DFT results

A surface O atom (bonded to H and 3 La, and to Zr of the adsorbate; donating an H bond to O; 0.1 Å below the adsorbate-free surface's top heavy atom) beside the adsorbed product of the step O-Zr(NMe2)3* + H2O → O-Zr(NMe2)2(OH)* + HNMe2 (earlier: Zr(NMe2)4 binds at O-H and loses NMe2 as HNMe2) on hydroxylated hexagonal La2O3(0001), with 10.0 OH per nm² (coverage 0.83 per nm²) was studied in PBEsol ΔSCF on r2SCAN+rVV10 geometries (remark: its lab check passed, but had no case like this; one of several forms of this termination; the surface is metastable, as it has a lower form; the product may have lower forms; a little less sure, as it converged slowly), where its O 1s core-level binding energy (CLBE, from the surface's pre-adsorption vacuum level, aligned to one measured peak) equals 534.14 eV.

A surface O atom (bonded to 2 Zr, and to Ti of the adsorbate; 0.1 Å above the adsorbate-free surface's top heavy atom) beside reacted Ti(OiPr)4 (split into C9H21O3Ti (on O and Zr) and C3H7O (on Zr)) on bare monoclinic ZrO2(-111) (coverage 0.56 per nm²) was studied in r2SCAN ΔSCF on r2SCAN+rVV10 geometries (remark: its lab check passed, but had no case like this; other products may be lower), where its O 1s core-level binding energy (CLBE, from the surface's pre-adsorption vacuum level, aligned to one measured peak) equals 534.97 eV, its oxygen 1s core-electron binding energy shift (ΔCEBE) from the same level in the substrate equals -0.18 eV, its initial-state contribution to the O 1s core-level shift relative to the substrate peak equals -0.15 eV and its final-state contribution to the O 1s core-level shift relative to the substrate peak equals -0.03 eV.

Within PBEsol ΔSCF on r2SCAN geometries, an O atom (bonded to 2 Zr at 2.11 to 2.18 Å and 1 W at 2.11 Å; 1.8 Å from the defect's centre; 2.0 Å into the orthorhombic Hf0.5Zr0.5O2 from the electrode's outer plane that the polarization points towards) at an O vacancy (2.1 Å into the orthorhombic Hf0.5Zr0.5O2 from the electrode's outer plane that the polarization points towards) in a stack of orthorhombic Hf0.5Zr0.5O2 between W(001) electrodes with 6.0 more O per nm² (remark: atoms' shifts narrowly missed their lab check; one small model of the interface; the stack has a lower, rebuilt form; the oxide's binding energies are probably too high) is found to have an O 1s core-electron binding energy (CEBE) from the Fermi level, with one-line calibration to experiment of 530.51 eV.

Within HSE06 ΔSCF on r2SCAN+rVV10 geometries, an O atom (in Cl2MoO2; bonded to Mo, and to Ga of the surface) of reacted MoO2Cl2 (turned into Cl2FMoO2 (with F from the slab, on F and Ga)) on GaN(10-10), with one F on each top Ga and one H on each top N (surface coverage 1.01 nm⁻²) (remark: its lab check passed, but had no case like this; other products may be lower) is found to have an O 1s core-level binding energy (CLBE, from the surface's pre-adsorption vacuum level, aligned to one measured peak) of 537.07 eV.

An O atom (bonded to 3 Zr at 2.04 to 2.16 Å; 4.5 Å into the amorphous ZrO2 from the electrode's outer plane) in a stack of ZrO2 (amorphous) between the (111) faces of two platinum electrodes was studied in LAK ΔSCF on r2SCAN geometries (remark: atoms' shifts narrowly missed their lab check; one small model of the interface; the oxide's binding energies are probably too high), where its O 1s core-electron binding energy (CEBE) from the Fermi level, with one-line calibration to experiment equals 529.20 eV.

Within r2SCAN ΔSCF on r2SCAN+rVV10 geometries, a surface O atom (bonded to H and 2 Ti; 0.8 Å below the adsorbate-free surface's top heavy atom) beside intact adsorbed EtCOOH on surface-hydroxylated anatase TiO2(001) (4.7 OH_t/nm²) (surface coverage 0.78 nm⁻²) (remark: the real surface's full reconstruction is left out) is found to have an O 1s core-level binding energy (CLBE, from the surface's pre-adsorption vacuum level, aligned to one measured peak) of 536.89 eV, an oxygen 1s core-electron binding energy shift (ΔCEBE) from the same level in the substrate of 1.24 eV, an initial-state contribution to the O 1s core-level shift relative to the substrate peak of -0.02 eV and a final-state contribution to the O 1s core-level shift relative to the substrate peak of 1.26 eV.

Within HSE06 ΔSCF on r2SCAN+rVV10 geometries, a surface O atom (bonded to H and Si, and to W of the adsorbate; donating an H bond to O; 0.2 Å below the adsorbate-free surface's top heavy atom) beside intact adsorbed WCl5 on (101)-oriented α-cristobalite SiO2 with a single-silanol surface concentration of 4.9 × 10¹⁴ cm⁻² (surface coverage 0.61 nm⁻²) (remark: its lab check passed, but had no case like this) is found to have an O 1s core-level binding energy (CLBE, from the surface's pre-adsorption vacuum level, aligned to one measured peak) of 539.20 eV and an oxygen 1s core-electron binding energy shift (ΔCEBE) from the same level in the substrate of 1.25 eV.

An O atom (bonded to O, and to Ge of the surface) of intact adsorbed O3 on bare Si0.5Ge0.5(100) in the p(2×2) buckled-dimer reconstruction (surface coverage 0.82 nm⁻²) was studied in PBEsol ΔSCF on r2SCAN+rVV10 geometries (remark: one random arrangement of the alloy; at best metastable, as a reacted form is lower; less sure, as electrons probably drifted into a level that the hole pulls down), where its O 1s core-level binding energy (CLBE, from the surface's pre-adsorption vacuum level, aligned to one measured peak) equals 536.76 eV.

An O atom (in C2CoNO3; bonded to N) of the adsorbed product of the step Co(CO)3(NO) → Co(CO)2(NO)* + CO on β-Si3N4(0001) (6.0 NH2/nm², 6.0 NH/nm²) (surface coverage 0.67 nm⁻²) was studied in r2SCAN ΔSCF on r2SCAN+rVV10 geometries (remark: its lab check passed, but had no case like this; the product may have lower forms; less sure, as electrons probably drifted into a level that the hole pulls down), where its O 1s core-level binding energy (CLBE, from the surface's pre-adsorption vacuum level, aligned to one measured peak) equals 537.03 eV.

Within r2SCAN ΔSCF on r2SCAN+rVV10 geometries, a surface O atom (bonded to H and Si, and to Ti of the adsorbate; level with the adsorbate-free surface's top heavy atom) beside intact adsorbed Ti(OMe)4 on Si(100)-(2×1), with one OH and one H on each dimer, and every OH on the same side of the row (coverage 0.85 per nm²) (remark: its lab check passed, but had no case like this; the surface is metastable, as it has a lower form; at best metastable, as a reacted form is lower) is found to have an O 1s core-level binding energy (CLBE, from the surface's pre-adsorption vacuum level, aligned to one measured peak) of 536.91 eV.

Within r2SCAN ΔSCF on r2SCAN+rVV10 geometries, an O atom (bonded to C and Si) of intact adsorbed (3-aminopropyl)triethoxysilane on Ru(0001) with a quarter monolayer of atomic oxygen adsorbed at hcp hollows in a (2×2) arrangement (surface coverage 0.57 nm⁻²) (remark: its lab check passed, but had no case like this; the hole is probably overscreened in this small cell) is found to have an O 1s BE (vs. E_F, one-point calibration to experiment) of 532.75 eV.

An O atom (in C5MoO5; bonded to C; one of 2 alike) of reacted Mo(CO)6 (split into C5MoO5 (on Ni) and CO (on Ni)) on clean Ni(111) (surface coverage 1.20 nm⁻²) was studied in PBEsol ΔSCF on r2SCAN+rVV10 geometries (remark: its lab check passed, but had no case like this; other products may be lower; a charge-transfer final state, so the main line may lie higher), where its O 1s BE (vs. E_F, one-point calibration to experiment) equals 532.21 eV.

An O atom (bonded to C, and to Al of the surface; O-C 1.17 Å, O-surface Al 2.05 Å; one of 2 alike) of intact adsorbed dicobalt hexacarbonyl tert-butylacetylene on clean (0001) face of Al2O3 in the alpha phase (surface coverage 0.73 nm⁻²) was studied in r2SCAN ΔSCF on r2SCAN+rVV10 geometries (remark: its lab check passed, but had no case like this; a bond of the surface opens; less sure, as electrons probably drifted into a level that the hole pulls down), where its O 1s core-level binding energy (CLBE, from the surface's pre-adsorption vacuum level, aligned to one measured peak) equals 539.74 eV, its oxygen 1s core-electron binding energy shift (ΔCEBE) from the same level in the substrate equals 4.40 eV and its final-state contribution to the O 1s core-level shift relative to the substrate peak equals -0.29 eV.

An O atom (in C2H3O2; bonded to C, and to Sn of the surface) of the adsorbed product of the step OH* + AcOH → OAc* + H2O on hydroxylated rutile SnO2(110) (OH_t 4.7 nm⁻², OH_br 4.7 nm⁻²) (surface coverage 0.78 nm⁻²) was studied in PBEsol ΔSCF on r2SCAN+rVV10 geometries (remark: its lab check passed, but had no case like this; the product may have lower forms), where its O 1s core-level binding energy (CLBE, from the surface's pre-adsorption vacuum level, aligned to one measured peak) equals 537.11 eV and its oxygen 1s core-electron binding energy shift (ΔCEBE) from the same level in the substrate equals 1.17 eV.

Within RPBE ΔSCF on r2SCAN+rVV10 geometries, an O atom (bonded to C and Si) of intact adsorbed Si(OEt)4 on clean W(110) (surface coverage 0.88 nm⁻²) (remark: its lab check passed, but had no case like this; partly dissociated, with a bond stretched by over 18%; at best metastable, as a reacted form is lower; the hole is probably overscreened in this small cell) is found to have an O 1s BE (vs. E_F, one-point calibration to experiment) of 532.23 eV.

Within r2SCAN ΔSCF on r2SCAN+rVV10 geometries, a surface O atom (bonded to Ir, and to Ti of the adsorbate; 0.8 Å above the adsorbate-free surface's top heavy atom) beside intact adsorbed TiI4 on Ir(111), with a quarter layer of O in fcc hollows (2×2) (coverage 0.98 per nm²) (remark: its lab check passed, but had no case like this; at best metastable, as a reacted form is lower; a bond of the surface opens) is found to have an O 1s BE (vs. E_F, one-point calibration to experiment) of 529.41 eV.

An O atom (bonded to C and Si; one of 3 alike) of intact adsorbed Si(OEt)4 on clean Cu(111) (surface coverage 0.67 nm⁻²) was studied in PBEsol ΔSCF on r2SCAN+rVV10 geometries (remark: its lab check passed, but had no case like this), where its O 1s BE (vs. E_F, one-point calibration to experiment) equals 532.66 eV.

An O atom (bonded to 4 Hf at 2.03 to 2.81 Å; 3.4 Å from the defect's centre; 4.5 Å into the amorphous HfO2 from the electrode's outer plane) at N on O's site (1.6 Å into the amorphous HfO2 from the electrode's outer plane) in a stack of amorphous HfO2 between Ti3AlC(001) electrodes was studied in LAK ΔSCF on r2SCAN geometries (remark: atoms' shifts narrowly missed their lab check; one small model of the interface; the stack's own moments are left out; the oxide's binding energies are probably too high), where its O 1s core-electron binding energy (CEBE) from the Fermi level, with one-line calibration to experiment equals 530.88 eV.

Within PBEsol ΔSCF on r2SCAN+rVV10 geometries, a surface O atom (bonded to H and Ga, and to Ga of the adsorbate; 0.3 Å below the adsorbate-free surface's top heavy atom) beside the adsorbed product of the step O-GaMe2* + N2O → O-GaMe(OMe)* + N2 (earlier: GaMe3 binds at O-H and loses Me as CH4) on hydroxyl-terminated beta-Ga2O3 (010) surface carrying 5.8 OH/nm² at terminal sites and 5.8 OH/nm² at bridging sites (surface coverage 0.73 nm⁻²) (remark: its lab check passed, but had no case like this; the product may have lower forms) is found to have an O 1s core-level binding energy (CLBE, from the surface's pre-adsorption vacuum level, aligned to one measured peak) of 537.78 eV and an oxygen 1s core-electron binding energy shift (ΔCEBE) from the same level in the substrate of 2.01 eV.

Within r2SCAN ΔSCF on r2SCAN+rVV10 geometries, a surface O atom (bonded to N of the adsorbate; 1.7 Å above the adsorbate-free surface's top heavy atom) beside reacted NF3 (split into NO (with O from the slab, on O) and 3 × F (on In)) on bare bixbyite In2O3(111) (coverage 0.56 per nm²) (remark: its lab check passed, but had no case like this; other products may be lower; less sure, as electrons probably drifted into a level that the hole pulls down) is found to have an O 1s core-level binding energy (CLBE, from the surface's pre-adsorption vacuum level, aligned to one measured peak) of 538.68 eV, an oxygen 1s core-electron binding energy shift (ΔCEBE) from the same level in the substrate of 3.74 eV and a final-state contribution to the O 1s core-level shift relative to the substrate peak of 0.78 eV.

A surface O atom (bonded to 2 Hf, and to Hf of the adsorbate; 0.1 Å below the adsorbate-free surface's top heavy atom; O-Hf 2.05 to 2.15 Å, O-adsorbate Hf 2.03 Å; one of 2 alike) beside the adsorbed product of the step O-H* + O-Hf(NMe2)3* → (O)2Hf(NMe2)2* + HNMe2 (earlier: Hf(NMe2)4 binds at O-H and loses NMe2 as HNMe2) on hydroxylated monoclinic HfO2(001), with 7.6 bridging OH per nm² (coverage 0.95 per nm²) was studied in HSE06 ΔSCF on r2SCAN+rVV10 geometries (remark: its lab check passed, but had no case like this; the product may have lower forms), where its O 1s core-level binding energy (CLBE, from the surface's pre-adsorption vacuum level, aligned to one measured peak) equals 535.09 eV and its oxygen 1s core-electron binding energy shift (ΔCEBE) from the same level in the substrate equals -0.22 eV.

An O atom (bonded to 1 Si at 1.61 Å and 1 Ru at 2.04 Å with an angle of 146°; 2.1 Å from the defect's centre; 2.0 Å into the amorphous SiO2 from the electrode's outer plane) at an O vacancy (3.8 Å into the amorphous SiO2 from the electrode's outer plane) in a stack of a-SiO2 between two Ru(0001) contacts (1.1 extra O/nm²) was studied in PBEsol ΔSCF on r2SCAN geometries (remark: atoms' shifts narrowly missed their lab check; one small model of the interface; the oxide's binding energies are probably too high), where its O 1s core-electron binding energy (CEBE) from the Fermi level, with one-line calibration to experiment equals 529.97 eV.

An O atom (in Cl2OW; bonded to W, and to Si and Co of the surface) of reacted WOCl4 (split into Cl2OW (on Co and Si), Cl (on Si) and Cl (on Co and Si)) on bare CoSi2(111), ending in a Si-Co-Si trilayer (coverage 0.91 per nm²) was studied in r2SCAN ΔSCF on r2SCAN+rVV10 geometries (remark: its lab check passed, but had no case like this; other products may be lower), where its O 1s BE (vs. E_F, one-point calibration to experiment) equals 530.78 eV.

Within HSE06 ΔSCF on r2SCAN+rVV10 geometries, a surface O atom (bonded to H and 3 Mg, and to In of the adsorbate; donating 2 H bonds to O; 0.2 Å above the adsorbate-free surface's top heavy atom) beside intact adsorbed InMe3 on hydroxylated (111)-oriented MgO slab with 13.1 bridged OH groups per nm² (surface coverage 1.09 nm⁻²) (remark: its lab check passed, but had no case like this) is found to have an O 1s core-level binding energy (CLBE, from the surface's pre-adsorption vacuum level, aligned to one measured peak) of 534.23 eV and an oxygen 1s core-electron binding energy shift (ΔCEBE) from the same level in the substrate of 2.15 eV.